Cl-exchanged Si(110):H (one H per top Si atom) with 0.8 H per nm² converted to Cl, 1.25 nm² cell by r²SCAN+rVV10 (remark: this method missed its lab check on level shifts) => highest occupied level of the slab's upper half (relative to vacuum) -4.99 eV, lowest unoccupied level of the slab's upper half (relative to vacuum) -3.76 eV
beta-N₄Si₃, native Si interstitial (Siᵢ), net spin 1 μB at charge +3 and 0 μB at charge +2, in a metastable form at charge +2 by DD-r²SCAN + one-dimensional multiphonon theory with HSE06 coupling (remark: the repulsion is overstated; such values missed their lab check badly, and real capture can be far faster) => direct multiphonon capture cross-section at 300 K (hole capture at charge +2) 1.3e-23 cm²